DFT results

An In-on-Hf substitution adjacent to a F-on-O substitution in monoclinic hafnia was studied in HSE06 (remark: the host may rearrange around In_Hf(+1)), where its Eb for Fermi level at the host's own trapped hole's level (positive means attraction) equals 0.06 eV.
Within HSE06, a Si vacancy adjacent to a B-on-Si substitution in 3C-silicon carbide (remark: B_Si–v_Si(0) can rearrange into a lower defect; B_Si–v_Si can rearrange into a lower defect; v_Si can rearrange into a lower defect) is found to have an Eb for EF at midgap (positive means attraction) of 0.20 eV and an Eb for neutral pair from neutral constituents (positive means attraction) of 0.92 eV.
Antisite Zn on the Ga sublattice adjacent to a Sn-on-In substitution in IGZO (InGaZnO4) (P2/m) (alloy with ordered site occupancy) was studied in HSE06, where its Eb for (Sn_In-Zn_Ga)^• formed from Sn_In^• + Zn_Ga^× (positive means attraction) equals 0.07 eV and its Eb for (Sn_In-Zn_Ga)^× formed from Sn_In^• + Zn_Ga′ (positive means attraction) equals 0.32 eV.
An O-on-N substitution adjacent to a Hf-on-Si substitution in β-silicon nitride (P6_3/m) was studied in HSE06 (remark: the host may rearrange around Hf_Si–O_N(-1); the host may rearrange around O_N(-1)), where its Eb for (Hf_Si-O_N)′ formed from Hf_Si^× + O_N′ (positive means attraction) equals 1.01 eV.
An interstitial H atom adjacent to a Si-on-Ge substitution in alpha-quartz germania (P3_121) was studied in HSE06, where its Eb for Fermi level at the host's own trapped hole's level (positive means attraction) equals -0.05 eV, its Eb for EF at midgap (positive means attraction) equals -0.05 eV and its Eb for neutral pair from neutral constituents (positive means attraction) equals -0.04 eV.
Within HSE06, a B vacancy adjacent to a Mg-on-B substitution in boron nitride (BN) (F-43m) (remark: Mg_B–v_B(+1) can rearrange into a lower defect; the host may rearrange around Mg_B–v_B(+1); Mg_B–v_B can rearrange into a lower defect) is found to have an Eb for (Mg_B-V_B)^• formed from Mg_B^× + V_B^• (positive means attraction) of 1.17 eV.
Si on Zr's site next to interstitial O in monoclinic ZrO2 (P21/c) was studied in PBE0, where its Eb for (Si_Zr-O_i)^• formed from Si_Zr^× + O_i^• (positive means attraction) equals 1.00 eV, its Eb for (Si_Zr-O_i)^× formed from Si_Zr^× + O_i^× (positive means attraction) equals 0.64 eV and its Eb for (Si_Zr-O_i)′′ formed from Si_Zr^× + O_i′′ (positive means attraction) equals 0.82 eV.
A F-on-N substitution adjacent to an As-on-N substitution in gallium nitride (GaN) was studied in r²SCAN, where its Eb for (As_N-F_N)^•• formed from As_N^× + F_N^•• (positive means attraction) equals 0.16 eV and its Eb for (As_N-F_N)^× formed from As_N^× + F_N^× (positive means attraction) equals 1.08 eV.
Within HSE06, N on O's site next to Na on Sn's site in alpha-SnO (P4/nmm) is found to have an Eb for (N_O-Na_Sn)′′ formed from N_O′ + Na_Sn′ (positive means attraction) of -0.77 eV.
Within HSE06, an O vacancy adjacent to a N-on-O substitution in sapphire (aluminum oxide) is found to have an Eb for (N_O-V_O)^•••• formed from N_O^•• + V_O^•• (positive means attraction) of -0.22 eV, an Eb for (N_O-V_O)^••• formed from N_O^• + V_O^•• (positive means attraction) of 0.18 eV, an Eb for (N_O-V_O)^•• formed from N_O^× + V_O^•• (positive means attraction) of 0.43 eV, an Eb for (N_O-V_O)^• formed from N_O′ + V_O^•• (positive means attraction) of 1.47 eV, an Eb for (N_O-V_O)^× formed from N_O′ + V_O^• (positive means attraction) of 0.85 eV and an Eb for (N_O-V_O)′ formed from N_O′ + V_O^× (positive means attraction) of 0.24 eV.
Within r²SCAN, a Nb-on-Mo substitution adjacent to a C-on-S substitution in molybdenite (molybdenum disulphide) (P6_3/mmc) is found to have an Eb for (C_S-Nb_Mo)′ formed from C_S^× + Nb_Mo′ (positive means attraction) of -0.19 eV and an Eb for (C_S-Nb_Mo)′′ formed from C_S′ + Nb_Mo′ (positive means attraction) of -0.69 eV.
O on As's site next to Te on As's site in zinc-blende GaAs (F-43m) was studied in HSE06 (remark: the host may rearrange around O_As–Te_As(0); the host may rearrange around O_As(-1)), where its Eb for (O_As-Te_As)^× formed from O_As′ + Te_As^• (positive means attraction) equals 0.86 eV.
Within HSE06, Cl on S's site next to a vacancy of S in zinc-blende ZnS (F-43m) is found to have an Eb for EF at the VBM (positive means attraction) of -0.85 eV and an Eb for EF at midgap (positive means attraction) of 0.20 eV.
An Y-on-Hf substitution adjacent to a Ti-on-Hf substitution in ordered Hf0.5Zr0.5O2 (Pc) (alloy with ordered site occupancy) was studied in r²SCAN (remark: the host may rearrange around Ti_Hf–Y_Hf(+1)), where its Eb for (Ti_Hf-Y_Hf)^• formed from Ti_Hf^• + Y_Hf^× (positive means attraction) equals 0.21 eV.
Within PBE0, a P-on-Si substitution adjacent to a P-on-Si substitution in disilicon dinitride oxide (Si2N2O) (Cmc2_1) is found to have an Eb for (P_Si-P_Si)^•• formed from P_Si^• + P_Si^• (positive means attraction) of -0.86 eV, an Eb for (P_Si-P_Si)^× formed from P_Si′ + P_Si^• (positive means attraction) of 1.89 eV and an Eb for (P_Si-P_Si)′′ formed from P_Si′ + P_Si′ (positive means attraction) of 0.28 eV.
Within HSE06, a Ca vacancy adjacent to an Y-on-Ca substitution in cubic calcium fluoride (remark: the host may rearrange around Y_Ca–v_Ca(+1); the host may rearrange around v_Ca(0)) is found to have an Eb for (Y_Ca-V_Ca)^• formed from Y_Ca^• + V_Ca^× (positive means attraction) of 0.37 eV.